Computed values

- the reaction SiH4* → SiH3* + H* on Mo(110) precovered with 1.7 acac per nm², 1.75 nm² cell, acac: acetylacetonate: r2SCAN+rVV10//rev-vdW-DF2 (remark: the same calculation in rev-vdW-DF2 missed its lab check on clean surfaces' barriers; the layer rearranges into a higher form than its reference, and a lower one may exist; an adsorbed state may be short-lived; it may split as it lands; the search may have missed a lower arrangement of the layer; no saddle, as the path falls straight to the products) maximum energy along the proposed reaction path, relative to the adsorbed reactant 0.08 eV
- reaction Al(CH3)3* → Al(CH3)2* + CH3* on Al-terminated γ-TiAl(110) precovered with 3.7 CH3CH(CH3)O per nm², slab area 1.37 × 10⁻¹⁴ cm² per cell: optB88-vdW//rev-vdW-DF2 (remark: the same calculation in rev-vdW-DF2 missed its lab check on clean surfaces' barriers; an adsorbed state may be short-lived; it may split as it lands; the layer rearranges into a higher form than its reference, and a lower one may exist; the search may have missed a lower arrangement of the layer; the barrier may be far too high, as the top wasn't joined to the reactant; no saddle, as the path falls straight to the products) maximum energy along the proposed reaction path, relative to the adsorbed reactant 0.56 eV
- H$_2$* → 2 H* on Cl-precovered Ir(111) (7.8 Cl/nm²), slab area 1.03 × 10⁻¹⁴ cm² per cell: r2SCAN+rVV10//rev-vdW-DF2 (remark: the same calculation in rev-vdW-DF2 missed its lab check on clean surfaces' barriers; the search may have missed a lower arrangement of the layer; no saddle was found on the path) maximum energy along the proposed reaction path, relative to the adsorbed reactant 0.16 eV, ΔE from the separately adsorbed products to the top of the proposed path 0.21 eV, barrier along the proposed path, relative to the gas-phase reactant -0.20 eV
- the reaction Si2H6* → 2 SiH3* on Si/Ti-terminated Ti5Si3(0001): rev-vdW-DF2 (remark: this method missed its lab check; the program warned about an electronic state; it probably has a faster way to split; no saddle, as the path falls straight to the products; the top lies below the separated reactants or products) maximum energy along the proposed reaction path, relative to the adsorbed reactant -0.09 eV, barrier along the proposed path, relative to the gas-phase reactant -2.61 eV
- reaction CO* → C* + O* on Al-terminated D023-ZrAl3(110): rev-vdW-DF2 (remark: this method missed its lab check; no saddle was found on the path) maximum energy along the proposed reaction path, relative to the adsorbed reactant 0.36 eV, barrier along the proposed path, relative to the gas-phase reactant -0.73 eV
- reaction Mo(PF$_3$)$_4$* → Mo(PF$_3$)$_3$* + PF$_3$* on Mo/Si-terminated tetragonal MoSi$_2$(110): r2SCAN+rVV10//rev-vdW-DF2 (remark: the same calculation in rev-vdW-DF2 missed its lab check; an earlier saddle may be higher; no saddle was found on the path) maximum energy along the proposed reaction path, relative to the adsorbed reactant 0.37 eV
- reaction Al(iPr-amd)(CH3)2* → Al(iPr-amd)(CH3)* + CH3* on Co(0001), iPr-amd: N,N'-diisopropylacetamidinate: RPBE//rev-vdW-DF2 (remark: no saddle, as the path falls straight to the products; the reactant is unbound in this method, so this means little) maximum energy along the proposed reaction path, relative to the adsorbed reactant 1.78 eV
- reaction Ni(CH3NC(CH3)NCH2)* → Ni* + CH3NC(CH3)NCH2* on Ni/Si-terminated NiSi(010) (axes b < a < c): optB88-vdW//rev-vdW-DF2 (remark: the same calculation in rev-vdW-DF2 missed its lab check; the barrier may be far too high, as the top wasn't joined to the reactant; no saddle, as the path falls straight to the products) maximum energy along the proposed reaction path, relative to the adsorbed reactant 0.36 eV
- the reaction Hf(NH)Br4* → Hf(HBr)NBr3* on Hf/N-terminated HfN(100): rev-vdW-DF2 (remark: this method missed its lab check; no saddle was found on the path) maximum energy along the proposed reaction path, relative to the adsorbed reactant 2.25 eV